Simulation summary

[r²SCAN] monoclinic ZrO2 (P21/c), Nb on Zr's site next to a vacancy of O, charge +1, on the O site with 3 Zr at 2.05 to 2.16 Å, atom: Zr with 6 O at 2.03 to 2.27 Å, 2.1 Å from the defect (remark: the vacancy's electrons may be shared out unevenly): ground-state Bader charge of Zr = 2.42 e, Δq_Bader(Zr) relative to the pristine bulk = -0.24 e